Calculated properties

With PBEsol (partly with r²SCAN force constants) + T-matrix and Boltzmann transport, we obtain for Be on C's site in 4H-SiC (P63mc) (4H polytype, quasi-cubic (k) C site, charge -2, no free-carrier scattering, averaged over directions) (remark: the same calculation in r2SCAN missed its lab check on dopants that give free carriers; the defect's scattering is probably a little low; the change in the bonds probably reaches beyond the atoms calculated) a lattice heat conductivity for 1 × 10¹⁷ defects per cubic centimetre at room temperature of 425 W/mK, a phononic thermal conductivity at room temperature with 1 × 10¹⁸ defects per cubic centimeter of 420 W/mK, a k_L (300 K, defect conc. 1e19 cm⁻³) of 383 W/mK, a lattice thermal conductivity at room temperature for a defect concentration of 1 × 10²⁰ cm⁻³ of 250 W/mK and a lattice thermal conductivity at room temperature for a defect concentration of 1 × 10²¹ cm⁻³ of 109 W/mK.